Computed values

Compound; Symmetry; Case; Functional; Remark; Result
In-Ga-O in the amorphous phase (In:Ga at. ratio 1:5); -; "O atom (of a hydroxyl; neighbours Ga at 1.94 Å (which has 5 O), In at 2.18 Å (5 O); H at 0.965 Å; 0.96 Å from the defect) at interstitial H (charge -1; as a hydroxyl; nearest metals Ga at 2.4 Å, Ga at 2.7 Å, In at 2.7 Å, Ga at 2.9 Å and Ga at 3.6 Å)"; LAK ΔSCF on r2SCAN geometries; "a learned potential made the glass; metals trap two of the electrons, and in HSE06 such forms are almost never as stable as charge +1; includes a lasting rearrangement of the glass; without the cell's charged background, about 0.2 eV higher per unit of positive charge"; ΔE_B(O 1s) with respect to the pristine-film O average 0.92 eV
Ru/a-Al2O3/Ru junction with (0001)-oriented electrodes; -; "O atom (bonded to 3 Al at 1.78 to 1.91 Å; 5.0 Å into the amorphous Al2O3 from the electrode's outer plane) in a stack"; LAK ΔSCF on r2SCAN geometries; "atoms' shifts narrowly missed their lab check; one small model of the interface; the stack has a lower, rebuilt form; the shift's zero is unsure by a few tenths of an eV"; O 1s BE shift (reference: mean peak position in amorphous Al2O3, 3–5.5 Å from the metal) -0.34 eV
amorphous In-Ga-Zn oxide (In:Ga:Zn = 2:1:2); -; "O atom (neighbours Ga at 1.83 Å (which has 4 O), Ga at 1.95 Å (5 O), In at 2.21 Å (6 O); 3.92 Å from the defect) at an O vacancy (charge 0; the missing O was bonded to 2 In, 1 Ga and 1 Zn; nearest metals Zn at 1.5 Å, In at 1.9 Å, Ga at 2.5 Å, In at 2.6 Å and Zn at 3.1 Å)"; HSE06 ΔSCF on r2SCAN geometries; "not checked against measurements; a learned potential made the glass"; ΔE_B(O 1s) with respect to the pristine-film O average -0.13 eV
InGaZnO4 (amorphous, quench rate = 3 K/ps); -; "O atom (neighbours Ga at 1.88 Å (which has 4 O), Ga at 2.00 Å (3 O), Zn at 2.08 Å (4 O), Zn at 2.30 Å (4 O); 2.47 Å from the defect) at an O vacancy (charge 0; the missing O was bonded to 2 Ga and 2 Zn; nearest metals Ga at 1.5 Å, Zn at 1.8 Å, Zn at 1.9 Å, Ga at 2.4 Å and Zn at 3.5 Å)"; r2SCAN ΔSCF; "not checked against measurements; a learned potential made the glass"; ΔE_B(O 1s) with respect to the pristine-film O average 0.28 eV
a-InGaZnO (In:Ga:Zn = 2:3:1); -; "O atom (of a hydroxyl; neighbours Ga at 2.00 Å (which has 4 O), In at 2.28 Å (5 O), Zn at 2.37 Å (5 O); H at 0.974 Å; 0.97 Å from the defect) at interstitial H (charge +1; as a hydroxyl; nearest metals Ga at 2.4 Å, Zn at 2.8 Å, In at 2.8 Å, In at 3.4 Å and In at 3.5 Å)"; HSE06 ΔSCF on r2SCAN geometries; "a learned potential made the glass; without the cell's charged background, about 0.2 eV higher per unit of positive charge"; ΔE_B(O 1s) with respect to the pristine-film O average 2.13 eV
α-quartz SiO2; P3221; Al on Si's site next to S on O's site, charge -1, atom: O with 1 Si at 1.58 Å and 1 Al at 1.73 Å, 1.7 Å from the defect; r2SCAN ΔSCF; such values missed their lab check; "change in oxygen 1s binding energy from its perfect-crystal value -2.29 eV; O 1s initial-state CLS vs. defect-free bulk -2.09 eV; screening contribution to the O 1s binding-energy shift with respect to the pristine crystal -0.20 eV"
amorphous Al2O3/amorphous InGaZn4O7 heterostructure; -; "O atom (bonded to 3 Zn at 1.91 to 2.06 Å and 1 In at 2.15 Å; 4.7 Å from the defect's centre; 2.8 Å into the amorphous InGaZn4O7 from the interface) at Si on Zn's site with added H (charge +1; 2.6 Å into the amorphous InGaZn4O7 from the interface) in a stack"; r2SCAN ΔSCF on HSE06 geometries; "atoms' shifts narrowly missed their lab check; one small model of the interface; includes a wider rearrangement of the stack"; O 1s core-level shift relative to the same atom in the defect-free structure 0.33 eV
SiO2/Si0.75Ge0.25(001) strained to Si; -; "O atom (bonded to 2 Si at 1.59 to 1.74 Å with an angle of 125°; 3.4 Å from the defect's centre; 1.4 Å into the amorphous SiO2 from the interface) at an O vacancy with added F (charge -1; 3.8 Å into the amorphous SiO2 from the interface) in a stack"; PBEsol ΔSCF on HSE06 geometries; "atoms' shifts narrowly missed their lab check; one small model of the interface; the alloy is an ordered stand-in"; "O 1s core-level shift relative to the same atom in the defect-free structure -1.09 eV; initial-state contribution to the O 1s core-level shift relative to the same atom without the defect -0.74 eV; final-state contribution to the O 1s core-level shift relative to the same atom without the defect -0.35 eV"
In-Zn-O in the amorphous phase (In:Zn at. ratio 1:3); -; O atom (of those within 4 Å) whose 1s level changes most at an O vacancy (charge 0); LAK ΔSCF on r2SCAN geometries; "not checked against measurements; a learned potential made the glass; most sites may ionize in a larger cell; some sites aren't minima in HSE06; some sites include a lasting rearrangement of the glass"; O 1s BE shift vs. the defect-free film's O mean (average of the 3 sites with 4 Zn as bonded neighbors) -0.01 eV
a-InGaZnO (In:Ga:Zn = 2:1:1); -; "O atom (neighbours In at 2.13 Å (which has 5 O), In at 2.16 Å (5 O), Ga at 2.20 Å (5 O), In at 2.33 Å (5 O); 2.44 Å from the defect) at an O vacancy (charge +2; the missing O was bonded to 4 In; nearest metals In at 2.1 Å, In at 2.5 Å, In at 2.6 Å, In at 2.7 Å and Zn at 3.6 Å)"; HSE06 ΔSCF on r2SCAN geometries; "not checked against measurements; a learned potential made the glass; without the cell's charged background, about 0.2 eV higher per unit of positive charge"; ΔE_B(O 1s) with respect to the pristine-film O average 0.31 eV
In-Zn-O in the amorphous phase (In:Zn at. ratio 1:5); -; O atom (neighbours Zn at 1.97 Å (which has 4 O), Zn at 2.04 Å (4 O), Zn at 2.11 Å (4 O), In at 2.11 Å (5 O)), no defects, quench #2; HSE06 ΔSCF on r2SCAN geometries; "not checked against measurements; a learned potential made the glass"; ΔE_B(O 1s) with respect to the pristine-film O average 0.60 eV
Al2O3 on (0001)-oriented Al0.25Ga0.75N; -; "O atom (bonded to 3 Al at 1.82 to 1.95 Å; 5.2 Å from the defect's centre; 3.3 Å into the amorphous Al2O3 from the interface at the Ga face (0001) of Al0.25Ga0.75N) at an O vacancy (charge +2; 4.8 Å into the amorphous Al2O3 from the interface at the Ga face (0001) of Al0.25Ga0.75N) in a stack"; PBEsol ΔSCF on HSE06 geometries; "atoms' shifts narrowly missed their lab check; one small model of the interface; the glass has partly ordered; includes a wider rearrangement of the stack"; "O 1s core-level shift relative to the same atom in the defect-free structure 1.15 eV; initial-state contribution to the O 1s core-level shift relative to the same atom without the defect 1.23 eV; final-state contribution to the O 1s core-level shift relative to the same atom without the defect -0.08 eV"